| compound | space group | case | functional | remark | relative resistivity change in a transverse magnetic field (orbital effect, averaged over three axes, B times mean free path of 100 T nm) [%] | relative resistivity change in a transverse magnetic field (orbital effect, averaged over three axes, B times mean free path of 1000 T nm) [%] | orbital LMR at B × MFP = 100 T nm (mean of three axes) [%] | orbital LMR at B × MFP = 1000 T nm (mean of three axes) [%] |
|---|---|---|---|---|---|---|---|---|
| Pd3TlH | Pm-3m | r2SCAN structure | r2SCAN + Boltzmann transport with a constant mean free path | not checked against measurements | 1.3 | 54 | 0.23 | 5.8 |
| Mg2Ir5ZnB2 | P4/mbm | r2SCAN structure | LAK + Boltzmann transport with a constant mean free path | not checked against measurements | 5.4 | 130 | 4.4 | 75 |
| RhPb$_2$ | I4/mcm | r2SCAN structure | HSE06 + Boltzmann transport with a constant mean free path | not checked against measurements | 2.9 | 68 | 1.5 | 27 |
| LaAu$_2$ | P6/mmm | r2SCAN structure | HSE06 + Boltzmann transport with a constant mean free path | not checked against measurements; the lattice has imaginary phonons at 295 K in one or more functionals | 1.0 | 36 | 0.42 | 8.2 |